DFT results

cubic Ce1 Ir2(111) (#227), a half layer of Ir termination above Ce | r2SCAN | tensile surface stress averaged over directions 2.4 N/m
Bi6NbO12 (R-3), (11-20) surface, ending in Bi over O and O | r2SCAN | tensile surface stress averaged over directions 0.5 N/m
rhombohedral Ni3 Pd2(0001) (#166), Pd termination above Ni | r2SCAN | tensile surface stress averaged over directions 1.8 N/m
rocksalt yttrium arsenide(110) (#225), a half layer of YAs termination above YAs | r2SCAN | tensile surface stress averaged over directions 0.6 N/m
B2 nickel monosilicide(110) (#221), NiSi termination above NiSi | r2SCAN | tensile surface stress averaged over directions 5.5 N/m
tetragonal CrH2 (chromium dihydride) (#139), (100) facet, a half layer of CrH2 termination above CrH2 | r2SCAN | tensile surface stress averaged over directions 1.5 N/m
A15 Nb3Ga(100), a half layer of Nb termination above Nb2Ga | r2SCAN | tensile surface stress averaged over directions 2.2 N/m
RuIr2 (P-3m1), (10-10) surface, ending in half a plane of Ru over Ir | r2SCAN | tensile surface stress averaged over directions 3.1 N/m
pyrite iron(II) disulfide(110), S termination above Fe2S2 | r2SCAN | tensile surface stress averaged over directions 0.1 N/m
tetragonal As4 Mo5(110) (#87), As termination above Mo | r2SCAN | tensile surface stress averaged over directions 0.5 N/m
orthorhombic Ca3 Ir3 Zn1(010) (#63), 2 Ca termination above Ir | r2SCAN | tensile surface stress averaged over directions 1.1 N/m
tetragonal As2 Co1 U1(101) (#129), As termination above CoAs | r2SCAN | tensile surface stress averaged over directions 1.5 N/m
tetragonal Mn1 Pt4 Zn3(114) (#139), Mn1 Pt4 Zn3 termination above Mn1 Pt4 Zn3 | r2SCAN | tensile surface stress averaged over directions 2.9 N/m
B-niobium(V) oxide(111), O termination above O and O | r2SCAN | tensile surface stress averaged over directions 1.5 N/m
Y2PtS (Cmcm), (001) surface, ending in Y2PtS over Y2PtS | r2SCAN | tensile surface stress averaged over directions 1.8 N/m
InGeSe3 (P-31m), (10-13) surface, ending in Se over Se, Ge (out of GeSe), Se (out of GeSe), In, Se and Se | r2SCAN+rVV10 | tensile surface stress averaged over directions 0.2 N/m
tetragonal In2 Zn1 Zr3(100) (#123), a half layer of ZnIn2 termination above 3 Zr | r2SCAN | tensile surface stress averaged over directions 1.0 N/m
Ni3Sb (Pmmn), (100) surface, ending in Ni3Sb over Ni3Sb | r2SCAN | tensile surface stress averaged over directions 3.6 N/m
CaAg2 (Imma), (101) surface, ending in 2 Ag over Ca | r2SCAN | tensile surface stress averaged over directions 0.8 N/m
monoclinic Au2 F8 Mg1(010) (#14), F termination above AuF2 (out of AuF3), F (out of AuF3) and Mg | r2SCAN | tensile surface stress averaged over directions 0.0 N/m
trigonal Al1 Si2 Y1(10-12) (#164), Al termination above YSi2 | r2SCAN | tensile surface stress averaged over directions 1.3 N/m
K2PdCl4 (P4/mmm), (100) surface, ending in half a plane of K over 2 Cl | r2SCAN+rVV10 | tensile surface stress averaged over directions -0.1 N/m
rhombohedral Ir1 O6 Ru1 Sr2(10-11) (#148), a half layer of Ru termination above O | r2SCAN | tensile surface stress averaged over directions -1.8 N/m
monoclinic Sb2Se3 (antimony triselenide) (#11), (10-1) facet, Se termination above SbSe2 | r2SCAN+rVV10 | tensile surface stress averaged over directions 0.1 N/m